DFT results

1. Al2MnWO8 (Cmmm): PBEsol volume 10 Å³/atom
2. TaSi2 (P3112), Bi substituting for Si (Bi_{Si}), site fraction 1/18: r2SCAN lattice constant a 4.834 Å, lattice constant c 6.624 Å, mean distance from the doped site to its 14 nearest neighbours 2.950 Å, change in volume per atom 3.478 %